DFT results

According to hybrid DFT (HSE06), B on Ga's site next to a vacancy of Ga in wurtzite GaN [P63mc] (charge -1, spin 1, about C1 symmetry, nucleus: Ga with 4 N at 1.92 to 1.95 Å, 3.98 Å from the atom with the most spin) (remark: the isotropic part lacks core polarization) has an isotropic hf interaction constant a of ⁶⁹Ga of -48.3 MHz and a dipolar hyperfine coupling T(⁶⁹Ga) (A∥ = A_iso + 2T) of 1.62 MHz.